Calculated properties

aluminum and tantalum co-doped tetragonal-phase HfO2 (P42/nmc), at 6.25% and 6.25% of cation sites, respectively (clamped to the polar phase's (001) plane at 0% biaxial strain, in its own lowest orientation, one quasi-random Hf28Al2Ta2O64 cell) was studied in r²SCAN+rVV10 (remark: the tetragonal cell is distorted, and is tetragonal only on average), where its effective number of nearest neighbors of O equals 3.0 and its mean O bond length equals 2.082 angstrom.
Within HSE06, interstitial Ru in diamond cubic Si (space group Fd-3m) (in its lowest form at each charge) is found to have a triply degenerate eigenvalue of the elastic dipole tensor (q = -1, EF = Ev, > 0 for dilatation of the crystal) of -0.2 eV.
Within CCSD(T)//ωB97X-D3(BJ), the gas-phase reaction between SnCl4 and SiCl2 yielding the insertion product Sn(SiCl3)Cl3 (remark: the same calculation in ωB97M-V missed its lab check on activation energies; its basis overbinds saddles with such heavy atoms, so the barrier is probably too low) is found to have an activation enthalpy ΔH‡ at 298 K for the singlet pathway from isolated reactants of 0.0 kJ mol⁻¹.
the reaction BHCl* → BCl* + H* on W(110) was studied in rev-vdW-DF2 (remark: not checked against measurements), where its ΔE of reaction with adsorbates at infinite separation equals -0.22 eV.
An O atom (bonded to 2 In and 1 Ga; 2.59 Å from the defect) at interstitial H (charge -1; as a hydroxyl; nearest metals Zn at 2.4 Å, Ga at 2.6 Å, In at 2.6 Å, In at 2.9 Å and Zn at 3.2 Å) in amorphous InGaZnO4 was studied in HSE06 on r²SCAN geometries (remark: such values missed their lab check; a learned potential made the glass; it may ionize in a larger cell; metals trap two of the electrons, and in HSE06 such forms are almost never as stable as charge +1; includes a lasting rearrangement of the glass), where its ¹⁷O NMR quadrupolar coupling parameter C_Q equals 2.85 MHz.
Y,Ce-codoped polar orthorhombic (Pca2_1) ZrO2 with Y on 6.25% and Ce on 3.12% of the cation sites and compensating vacancies on 1.56% of the O sites (stress-free, one quasi-random Zr29Y2CeO63 cell, single domain, axis 1 the long one and 3 along the polarization as counted from fluorite) was studied in HSE06 (remark: not checked against measurements), where its elastic constant C44 equals 80 GPa, its elastic constant C55 equals 69 GPa and its elastic constant C66 equals 103 GPa.
Within optB88-vdW//rev-vdW-DF2, the reaction MoH2(Cp)* → MoH2* + (Cp)* on Mo/N-terminated β-Mo2N(001) (remark: this method puts whole depositions too far uphill) is found to have a ΔE of reaction with adsorbates at infinite separation of 0.59 eV.
Within HSE06 on r²SCAN geometries, a Zn atom (bonded to 4 O at 1.90 to 2.04 Å) in amorphous ternary oxide containing gallium and zinc in a mole ratio of 1 to 5 (defect-free, quenched sample 2) (remark: such values missed their lab check; a learned potential made the glass) is found to have a ⁶⁷Zn quadrupole coupling constant (C_Q) of -14.3 MHz.
SnCl(NH2)2(g) dissociating to SnCl(NH2)(g) and NH2(g) was studied in CCSD(T)//ωB97X-D3(BJ) (remark: not checked against measurements), where its D_0 equals 1.15 eV.
Within scalar-relativistic r²SCAN, the isolated neutral I–Os diatomic system (lowest electronic state found, the interaction energy over the bare nuclei's repulsion) (remark: not checked against measurements) is found to have a screening function φ(0.4 Å) of 0.0594, a screening function φ(0.45 Å) of 0.0464, a screening function φ(0.5 Å) of 0.0371, a screening function φ(0.6 Å) of 0.0247, a screening function φ(0.7 Å) of 0.0166 and a screening function φ(0.8 Å) of 0.0112.
the dissociation step [Al(C6H6O7)(H2O)3]⁺ = [Al(C6H5O7)(H2O)3] + H⁺ (aqueous) (ligand, in any protonation state: citrate) was studied in r²SCAN-D4/SMD//B3LYP-D4 with 12 explicit outer waters (remark: the same calculation in ωB97M-V/SMD missed its lab check; the method's mean absolute error on like measurements is 2.6 log units), where its acid dissociation constant (pKa) at 25 °C equals 2.1.
Within LAK on r²SCAN+rVV10 geometries, 2H-phase MoS2 (P63/mmc) with 4.17% Nb-for-Mo substitution (dopant concentration 7.7×10²⁰ cm⁻³) (bulk layered crystal, periodic array of neutral dopants, at the undoped r2SCAN+rVV10 lattice, no spin-orbit coupling) (remark: not checked against measurements) is found to have an E_VBM − EF (pristine host, rigid bands, equal hole concentration) of 0.386 eV and a DOS(EF) of the pristine host under equivalent rigid-band hole doping of 3.3e+21 per eV per cm³.
Within scalar-relativistic Hartree-Fock, the isolated neutral Sc–As diatomic system (lowest electronic state found, head-on collision, by centre-of-mass energy) (remark: not checked against measurements) is found to have a minimum internuclear distance at a collision energy of 1000 eV of 0.534 angstrom and a minimum internuclear distance at a collision energy of 3000 eV of 0.3685 angstrom.
boron adatom on the (110) face of NiAl with both aluminum and nickel in the terminating layer was studied in r²SCAN+rVV10//rev-vdW-DF2 (remark: the same calculation in rev-vdW-DF2 missed its lab check), where its ΔE_form (ref. BH3(g) and H2(g)) equals -0.46 eV.
Within r²SCAN, a Si vacancy with added H near the interface of HfO2/SiO2 on Si0.75Ge0.25(001) strained to Si (3.1 Å into the Si0.75Ge0.25 from interface 1, the upper (001) face of Si0.75Ge0.25 against SiO2) (remark: one site in one model; the defect moves or rebonds away from this site; an unsure charge correction; not checked against measurements) is found to have a binding energy of H in the p-type limit (EF at the Si0.75Ge0.25 VBM, free-atom reference, positive if bound) of 0.19 eV, an E_bind(H) (isolated-atom reference, exothermic positive, EF at midgap of Si0.75Ge0.25) of -0.89 eV and a binding energy relative to an isolated H atom with the Fermi level at the conduction band minimum of Si0.75Ge0.25 (positive = bound) of -1.75 eV.
the reaction Ru(CH3C(O)CHC(CH2)O)(acac)(CO)2* → Ru(acac)(CO)2* + CH3C(O)CHC(CH2)O* on Ru(0001) (acac: acetylacetonate) was studied in harmonic transition-state theory on r²SCAN+rVV10//rev-vdW-DF2 (remark: the same calculation in rev-vdW-DF2 missed its lab check on barriers; no saddle, as the path falls straight to the products), where its log10 kf(200 °C) in s⁻¹ equals 7.0, its log10 kf(300 °C) in s⁻¹ equals 7.9, its log10 kf(400 °C) in s⁻¹ equals 8.5 and its log10(k_rev/s⁻¹) at 300 °C, per site at unit coverages equals 3.6.
the gas-phase dissociation AlCl2(OEt) → AlCl(OEt) + Cl was studied in B2GP-PLYP-D3(BJ)//ωB97X-D3(BJ) (remark: not checked against measurements), where its D_0 equals 4.97 eV.
Within rev-vdW-DF2 on r²SCAN+rVV10 geometries, one Xe atom in a-SiO2 (at one cell's bottleneck, in a ring of 7 Si and 7 O atoms, centred 2.07 Å from the nearest atom of the undisturbed glass, closest contact Xe to O 2.79 Å) (remark: not checked against measurements; a learned potential made the glass) is found to have an Ea for permeation (highest transition state on the easiest route through the glass vs. the free gas) of 2.71 eV and an overall diffusion barrier along the optimal minimum-energy path (MEP) through the glass, referenced to the lowest-energy site of 2.77 eV.
Within HSE06, a La substitutional on Sc (LaSc) in C-type scandia (on the 8a site with 6 O neighbours at a mean 2.12 Å) (remark: less sure for a partly filled d or f shell; the host's gap may be too narrow) is found to have a charge-state transition level (+/0) referenced to the VBM of 0.45 eV and a charge-state transition level (+/0) under the CBM of 5.26 eV.
the gas-phase dissociation SeO2F2⁺ → SeOF2 + O⁺ was studied in ωB97M-V//ωB97X-D3(BJ) (remark: not checked against measurements), where its dissociation energy D_0 equals 3.19 eV.
An O atom (bonded to 2 Ga and 2 Zn at 1.90 to 2.16 Å) in amorphous ternary oxide containing gallium and zinc in a mole ratio of 2 to 1 (defect-free, quenched sample 1) was studied in r²SCAN with semicore states (remark: such values missed their lab check; a learned potential made the glass), where its ¹⁷O NMR quadrupolar coupling parameter C_Q equals 4.19 MHz.
Within r²SCAN+rVV10, the band of the Mo-O stretch of O bonded to two Al and Mo (mixed with the skeletal bend at Al bonded to six O; one mode per cell) at the reacting site after the step O-H* + MoOCl4 → O-MoOCl3* + HCl on hydroxylated α-Al2O3(0001), with 15.3 bridging OH per nm² (1.4 nm² cell) (remark: not checked against measurements; the product may have lower forms; less sure, as it couples to atoms that were held) is found to have an infrared band strength per cell for out-of-plane polarisation of 89 km/mol.
Within r²SCAN on HSE06 geometries, the O-F pair (O_C–F_i) in 4H-silicon carbide (4H polytype, charge 0, spin 1/2, on the quasi-cubic site of C, about Cs symmetry, nucleus: Si with 4 C at 1.88 to 1.89 Å, 5.0 Å from the atom with the most spin, mean of 2 alike) is found to have an atomic spin population (Voronoi partitioning) of 0.007 electrons.
The band of the symmetric N-H stretch of weakly hydrogen-bonded NH2 bonded to Al and Hf (one mode per cell) at the reacting site after the step N-H* + Hf(NEtMe)4 → N-Hf(NEtMe)3* + HNEtMe on (10-10) face of AlN whose topmost Al atoms each carry one NH2 and whose topmost N atoms each carry one H (0.9 nm² cell) was studied in rev-vdW-DF2 (remark: not checked against measurements; the product may have lower forms), where its infrared band strength per cell for out-of-plane polarisation equals 0.8 km/mol.